Calculated properties

CsIn4Br5 (space group I4) by r2SCAN+rVV10 => mass per unit volume 4.43 g/cm^3, energy above the lowest-energy combination of other phases 82 meV per atom, E_coh per atom 2.81 eV/atom
EuGa2H8 (space group I4/m) by r²SCAN => mass per unit volume 2.82 g/cm^3, energy above the lowest-energy combination of other phases 87 meV per atom, E_coh per atom 2.57 eV/atom
NaBeF3 (space group P213) by r²SCAN => mass per unit volume 2.35 g/cm^3, energy above the lowest-energy combination of other phases 112 meV per atom, E_coh per atom 4.72 eV/atom
IrSBr (space group Pmmn) by r2SCAN+rVV10 => mass per unit volume 7.67 g/cm^3, energy above the lowest-energy combination of other phases 25 meV per atom, E_coh per atom 4.49 eV/atom
Cr2V2O7 (space group P-1) by r2SCAN+U => mass per unit volume 4.81 g/cm^3
ScVO4 (space group Cmcm) by r²SCAN => mass per unit volume 3.40 g/cm^3, energy above the lowest-energy combination of other phases 13 meV per atom, E_coh per atom 6.47 eV/atom; vs lab value: ScVO4 (I41/amd): density 3.6 g/cm³
Al3AsO6 (space group P-3) by r2SCAN+rVV10 => mass per unit volume 4.03 g/cm^3, energy above the lowest-energy combination of other phases 16 meV per atom, E_coh per atom 5.98 eV/atom
LaScF6 (space group Fm-3m) by r2SCAN+U => mass per unit volume 2.99 g/cm^3, energy above the lowest-energy combination of other phases 98 meV per atom